Simulation summary

Task: estimate the HSE06 hybrid DFT result for MgBe2S3 in Cc.
Answer: magnetization M 0.00 μB/atom

Task: estimate the r2SCAN meta-GGA result for tetragonal Hf3 Se2 in I4/mmm.
Answer: magnetization M 0.00 μB/atom

Q: What does r2SCAN meta-GGA give for fluorpyromorphite (Pb₅(PO₄)₃F)?
A: The magnetization M is 0.00 μB/atom.

Task: estimate the r2SCAN+rVV10 result for orthorhombic Cu2 K1 Se4 Ta1 in Ama2.
Answer: magnetization M 0.00 μB/atom